DFT results

Calculations on Ti-site Hg in rutile titanium dioxide (spin state with total moment 1 μB for defect charge -1 and 0 μB for defect charge -2) with DD-r2SCAN (remark: one charge is never the lowest (negative U); depends on the cell's size; the host also self-traps holes; such barriers missed their lab check, and real ones can be far lower) yield an E_b,p (classical, CC diagram, q = -2 before capture) of 0.00 eV and a hole capture barrier from Marcus theory (initial charge state -2) of 0.00 eV.
With DD-r2SCAN, we obtain for interstitial O complexed with Ga-site Al in IGZO in P2/m (ordered-cation model, N↑ − N↓ equivalent to 1 μB at q = -1 and 0 μB at q = -2, q = -2 not in its lowest-energy configuration but a metastable one) (remark: one charge is never the lowest (negative U); the pair isn't bound at some charges; one vibration describes it poorly; such barriers missed their lab check, and real ones can be far lower) a ΔE_b for electron capture, q = -1 (classical, from potential energy curves along the configuration coordinate) of 0.16 eV, a Marcus barrier for electron capture in charge state -1 of 0.06 eV and a hole capture barrier from Marcus theory (initial charge state -2) of 0.24 eV.
With HSE06 hybrid DFT, we obtain for La-site Bi in hexagonal lanthanum oxide (spin state with total moment 1 μB for defect charge -1 and 0 μB for defect charge -2) (remark: one charge is never the lowest (negative U); the same atoms are lower as another defect; the host also self-traps holes; such barriers missed their lab check, and real ones can be far lower) an E_b,p (classical, CC diagram, q = -2 before capture) of 2.31 eV and a hole capture barrier from Marcus theory (initial charge state -2) of 1.37 eV.
With HSE06 hybrid DFT, we obtain for Hf-site Al complexed with Hf-site Al in monoclinic hafnium oxide in P2_1/c (spin state with total moment 2 μB for defect charge +2 and 1 μB for defect charge +1) (remark: the same atoms are lower as another defect; the host also self-traps holes; from an extrapolated curve; such barriers missed their lab check, and real ones can be far lower) an E_b,p (classical, CC diagram, q = +1 before capture) of 0.18 eV and a hole capture barrier from Marcus theory (initial charge state +1) of 0.18 eV.
Calculations on Sr on Hf's site in HfZrO4 in Pc (net spin 1 μB at charge -1 and 0 μB at charge -2) with DD-r2SCAN (remark: one charge is never the lowest (negative U); the host also self-traps holes; from an extrapolated curve; such barriers missed their lab check, and real ones can be far lower) yield an E_b,p (classical, CC diagram, q = -2 before capture) of 0.00 eV and a hole capture barrier from Marcus theory (initial charge state -2) of 0.00 eV.
With DD-r2SCAN, we obtain for O-site C in alpha-alumina (spin state with total moment 0 μB for defect charge +6 and 1 μB for defect charge +5, metastable form of the defect at charge +5) (remark: it has rearranged away from the named sites; one charge is never the lowest (negative U); the same atoms are lower as another defect; an unsure charge correction; such barriers missed their lab check, and real ones can be far lower) an E_b,p (classical, CC diagram, q = +5 before capture) of 0.56 eV and a hole capture barrier from Marcus theory (initial charge state +5) of 0.39 eV.
Calculations on O-site As in bixbyite indium oxide (spin state with total moment 0 μB for defect charge +5 and 1 μB for defect charge +4, metastable form of the defect at charge +5) with DD-r2SCAN (remark: it has rearranged away from the named sites; one charge is never the lowest (negative U); an unsure charge correction; one vibration describes it poorly; from an extrapolated curve; such barriers missed their lab check, and real ones can be far lower) yield a ΔE_b for electron capture, q = +5 (classical, from potential energy curves along the configuration coordinate) of 0.30 eV and a Marcus barrier for electron capture in charge state +5 of 0.04 eV.
Calculations on an O vacancy complexed with O-site N in monoclinic gallium oxide (first O site 4-coordinate by Ga, mean 2.01 Å, second O site 3-coordinate by Ga, mean 1.87 Å, spin-only moments 0 μB (charge +3) and 1 μB (charge +2)) with DD-r2SCAN (remark: a lower electronic state was found; the pair isn't bound at some charges; from an extrapolated curve; such barriers missed their lab check, and real ones can be far lower) yield a ΔE_b for electron capture, q = +3 (classical, from potential energy curves along the configuration coordinate) of 0.00 eV and a Marcus barrier for electron capture in charge state +3 of 0.05 eV.